DFT results

Within r2SCAN with spin-orbit coupling, BaAuSb (space group P63/mmc) is found to have an E_g (r2SCAN+SOC) of 0.00 eV and a topologically nontrivial band gap (r2SCAN) of 0.00 eV.